Simulation summary

Within DFT-HSE06, the (11-20) surface plane of ordered Mg₀.₂₅Cd₀.₂₅Zn₀.₅Te [R3m] (6.6 Å slab) is found to have a surface energy of 0.28 J/m2.
Within DFT-r2SCAN, LaNb₂Al₄ [I4/mmm] is found to have a lattice constant a of 7.048 Å and a lattice constant c of 5.469 Å.
The (110) surface plane of TiV₂ [I4/mmm] (10.7 Å slab) was studied in DFT-PBEsol, where its surface energy equals 2.38 J/m2.
Cr(Mo) in ZrWMo₂S₈ [P-6m2] (1 in every 6 substituted) was studied in r2SCAN+rVV10, where its lattice constant a equals 3.256 Å, its lattice constant c equals 24.75 Å, its mean distance from the doped site to its 6 nearest neighbours equals 2.346 Å and its change in volume per atom equals -0.718 %.
The (100) surface plane of CoAlGe [P4/nmm] (9.7 Å slab) was studied in DFT-r2SCAN, where its net magnetic moment equals 0.05 μB/atom.
Within DFT-PBEsol, RuIrCo4 [Amm2] (remark: without LO-TO splitting) is found to have a highest zone-center phonon frequency of 288 cm-1.
Within DFT-r2SCAN, Sc₃CuAg₂Se₆ [P-31m] is found to have a density of 5.844 g/cm³, a mean distance to the nearest neighbour of 2.726 Å, a lattice constant a of 6.721 Å, a lattice constant c of 6.450 Å, a mean distance from Cu to its 6 nearest neighbours of 2.758 Å and a mean distance from Ag to its 6 nearest neighbours of 2.813 Å.
Within DFT-r2SCAN, the (001) surface plane of Ag₂In [I4₁/amd] (12.6 Å slab) is found to have a work function of 4.22 eV.
Within DFT-PBEsol, Sr₂InReO₆ [P2₁/c] is found to have a calculated band gap of 0.00 eV.
Within r2SCAN+rVV10, Ga(Sc)⁰ (13-fold site) in Sc₆NiGa₂ [P-62m] (cell size N_atoms = 27) is found to have a density of states within about 0.4 eV of the Fermi level of 0.751 states/eV per atom, a spin polarisation near the Fermi level of 30.78 % and a largest spin moment on one atom of 0.400 μB.
V(P)⁰ in K₄AgAuP₂ [C2/m] (cell size N_atoms = 32) was studied in LC-ωPBE, where its calculated gap between filled and empty levels equals 0.000 eV.
Hᵢ⁰ in Mg₅Sc₆Al [Cmmm] (36 atoms per supercell, pure elements as reference) was studied in DFT (LDA) (remark: doubtful: it includes the strain energy of another functional's geometry), where its formation energy equals -0.72 eV.
Within DFT-r2SCAN, Ba₂MgAg₃Sn₄ [P-4m2] is found to have a lattice constant a of 4.772 Å and a lattice constant c of 12.02 Å.
Within DFT-PBEsol, v(Te)⁰ (next to 1 Cd and 3 Mg) in MgCd₅S₄Te₂ [P3m1] (36 atoms per supercell, pure elements as reference) is found to have a formation energy of 2.39 eV.
The (11-20) surface of Pt2NiGe4 [R-3m] (5.9 Å film) was studied in DFT-r2SCAN, where its surface energy equals 1.02 J/m2.
Within DFT-PBEsol, the (010) surface plane of Ga₂AlAsTe₃ [Cm] (10.2 Å slab) is found to have a surface energy of 0.44 J/m2.
Within BEEF-vdW, PtCuGa₄ [P4/mmm] (remark: doubtful: it includes the strain energy of another functional's geometry) is found to have a formation energy of -0.27 eV/atom.
Within HISS+SOC, the (110) surface plane of KTlSe₃ [Cmc2₁] (18.0 Å slab) is found to have a calculated band gap of 1.60 eV.
Within WC, the (100) surface plane of ScZrTaO₆ [P4₂nm] (7.2 Å slab) is found to have a calculated band gap of 3.32 eV.
The (110) surface plane of Y₂CuGa [Fm-3m] (4.9 Å slab) was studied in r2SCAN+SOC, where its surface energy equals 1.16 J/m2.
Within DFT (LDA), TiCuAgF₈ [P3m1] (remark: doubtful: it includes the strain energy of another functional's geometry) is found to have an energy of mixing from TiAg2F8 and TiCu2F8 in the P-3m1 structure of 12.75 meV/atom.
Na(Bi) in BGO (Bi₄Ge₃O₁₂) [I-43d] (1 in every 8 substituted) was studied in DFT-r2SCAN, where its lattice constant a equals 10.49 Å, its mean distance from the doped site to its 3 nearest neighbours equals 2.397 Å and its change in volume per atom equals -1.572 %.
The (010) surface of RhPtGe2 [Pmn21] (11.1 Å film) was studied in r2SCAN+SOC (remark: doubtful: it includes the strain energy of another functional's geometry), where its surface energy equals 2.03 J/m2.
NaLiPdZnO₄ [P2/m] was studied in HSEsol, where its volume equals 10.0 Å³/atom.
Rh(In)⁰ in LaRhIn [P31m] (cell size N_atoms = 27) was studied in rev-vdW-DF2, where its density of states within about 0.4 eV of the Fermi level equals 0.720 states/eV per atom.
Within DFT-r2SCAN, Cl(O) (site 3 of 3) in CaNb₃O₆ [Immm] (1 in every 24 substituted) is found to have a lattice constant a of 6.772 Å, a lattice constant b of 7.111 Å, a lattice constant c of 10.36 Å, a mean distance from the doped site to its 3 nearest neighbours of 2.443 Å and a change in volume per atom of 2.611 %.
Within DFT-HSE06, Co substituting for Cu (4-fold site) in Mn3Cu3Se8 [R-3m] (1 in 6) (remark: doubtful) is found to have a net spin moment of the cell of 15.75 μB and a largest spin moment on one atom of 3.749 μB.
The (001) surface plane of Ca₃VN₃ [Cmcm] (7.5 Å slab) was studied in DFT-PBEsol, where its ionization energy equals 2.96 eV.
CaLaAuSn [F-43m] was studied in optB86b-vdW, where its calculated gap between filled and empty levels equals 0.000 eV.
Zr(Ni)⁰ (6-fold site) in LaZrNi₈B₂ [P6/mmm] (36 atoms per supercell, pure elements as reference) was studied in DFT-PBEsol, where its formation energy equals 0.28 eV.
Within PET-OMat-S (machine-learned potential), Se(P) (8-fold site) in CsZn₄P₃ [P4/mmm] (1 in every 12 substituted) is found to have a substitution energy of -0.08 eV.
Within HSEsol, the (11-20) surface plane of Ru₂Co₃Ni [P3m1] (3.9 Å slab) (remark: doubtful: it includes the strain energy of another functional's geometry) is found to have a surface energy of 2.55 J/m2.